| formula | case | method | effective CN of N | d_mean(N), bond length [Å] |
|---|---|---|---|---|
| Mg/Zr co-substituted AlN in the layered hexagonal phase, kept flat, with cation-site fractions of 8.33% and 8.33%, respectively | pinned to the wurtzite polymorph's (0001) surface mesh, biaxial in-plane strain of -2%, cation disorder from a single Al40Mg4Zr4N48 SQS | r2SCAN+rVV10 | 3.3 | 1.811 |
| zinc blende AlN with Ga on 16.7% of the cation sites and Y on 16.7% of the cation sites | stress-free, one quasi-random Al32Ga8Y8N48 cell | r2SCAN+rVV10 | 3.7 | 1.934 |